First-principles data

monoclinic Y2O3
functional: r2SCAN0
calculated least direct gap: 6.97 eV
calculated band gap with spin-orbit coupling: 6.75 eV
density: 5.52 g/cm³
experimental value: density 5.43 g/cm³ (monoclinic); Y2O3 (Ia-3): band gap 5.6 eV (approximate value); Y2O3 (cubic, Ia-3): band gap 5.6 eV

LaBiAl2O6 (R3)
functional: HSEsol
calculated least direct gap: 4.75 eV
calculated band gap with spin-orbit coupling: 4.01 eV
density: 7.77 g/cm³
energy above competing phases: 26 meV/atom

ilmenite CdSnO3
functional: DFT-HSE06
calculated least direct gap: 2.86 eV
calculated band gap with spin-orbit coupling: 2.78 eV
experimental value: band gap 3.07 eV (ilmenite)

Mg4ZnO5 (C2/m)
functional: DFT-HSE06
calculated least direct gap: 5.51 eV